ZnMoN₂ (space group P6̄m2, hexagonal); r2SCAN; average volume per atom: 10.6 Å³ per atom
rhombohedral PbZrO₃ (space group R3c, rhombohedral); r²SCAN+rVV10; calculated band gap: 3.43 eV
LiMgAgC4 (space group Cm); r2SCAN; average volume per atom: 15.7 Å³ per atom
Li₂ZnO₂ (space group I4̄, tetragonal); r²SCANh; calculated band gap: 3.95 eV
BaIr2In9 (space group P6/mmm); r2SCAN; rigidity modulus: 34 GPa; Young's modulus of elasticity: 88 GPa
ScZrBi (space group I4/mmm); PBE; ρ: 7.83 g/cm3; atomisation energy per atom: 4.77 eV/atom; N(EF): 1.18 per eV per atom
Rb₄Fe₄O₇Cl₂ (space group P3̄, trigonal); PBE; ρ: 3.28 g/cm3; energy above the convex hull of competing phases: 23 meV atom⁻¹; atomisation energy per atom: 4.32 eV/atom
CeNiAl₄Ge₂ (space group R3̄m, rhombohedral); r2SCAN; highest magnetic moment on any atom: 0.95 μ_B; magnetic polarization J: 0.00 T; Fermi-level spin polarization magnitude: 0.0 %; energy advantage of parallel spin alignment over the best alternative arrangement: -8 meV per magnetic atom
Cs₅Cd₂Tl₁₁ (space group Cm, monoclinic); r²SCAN+rVV10; formation energy per atom: -0.16 eV/atom
CH₃B₃O₃ (space group I2₁2₁2₁, orthorhombic); PBE; magnetization M: 0.00 μB/atom
Cs₂MgH₄ (space group Pnma, orthorhombic), start: HSE06; G0W0 from HSE06; lowest direct QP gap from one-shot GW starting from HSE06: 6.71 eV; G0W0 offset of the lowest direct gap above the band gap (HSE06 starting point): 0.03 eV
Ba3SrLu2Bi2O12 (space group P-4m2); r2SCAN (remark: the crystal is unstable); energy cost of O₂ loss: 2.41 eV per molecule
ordered Mg₀.₈Cd₀.₂Te (space group R3m, rhombohedral); HSE06; calculated minimum direct band gap: 2.56 eV
BaFe₅As₃ (space group P2₁/m, monoclinic); the learned potential PET-OMATPES, at its own relaxed structure and not DFT's; MLIP-relaxed volume: 17.67 Å³ per atom; ML-potential energy of formation for structures optimised with the same potential: -0.285 eV/atom; ML-potential decomposition energy (negative if stable, all structures relaxed with the same potential): 73 meV atom⁻¹
La₃HfSb₂As₃ (space group P6₃/mcm, hexagonal); r2SCAN; calculated band gap: 0.00 eV
TlBI₄ (space group I4̄, tetragonal); r2SCAN; formation energy per atom: -0.31 eV/atom
Li₃BN₂ (space group I4/mmm, tetragonal); r²SCAN+rVV10; magnetization M: 0.00 μB/atom
DyLuS₃ (space group R3, rhombohedral); r2SCAN; energy above the convex hull of competing phases: 22 meV atom⁻¹
Mg₂HgSb₂ (space group P3m1, trigonal); r²SCAN+rVV10; average volume per atom: 26.0 Å³ per atom
Li₂Si₂O₅ (space group Ccc2, orthorhombic); r2SCAN; ρ: 2.45 g/cm3; energy above the convex hull of competing phases: -2 meV atom⁻¹; atomisation energy per atom: 5.80 eV/atom [experiment: density 2.454 g/cm³ (orthorhombic)]
BaSrCrRuO₆ (space group F4̄3m, cubic); r2SCAN; magnetization M: 0.00 μB/atom
K₃Sb₂Cl₉ (space group P321, trigonal); HSE06; calculated minimum direct band gap: 3.25 eV
CuO (space group P4₂/mmc, tetragonal); r²SCAN+rVV10; maximum spin polarization of the current over all directions: 0.0 %; maximum altermagnetic spin splitting: 0.00 eV; mean altermagnetic spin-splitting energy ⟨ΔE⟩: 0.000 eV; energy gain of the most stable altermagnetic configuration over the lowest non-altermagnetic one: -14.7 meV per magnetic atom
Co₂VN₃ (space group Cmc2₁, orthorhombic); r2SCAN; ρ: 5.43 g/cm3; energy above the convex hull of competing phases: 104 meV atom⁻¹; atomisation energy per atom: 5.10 eV/atom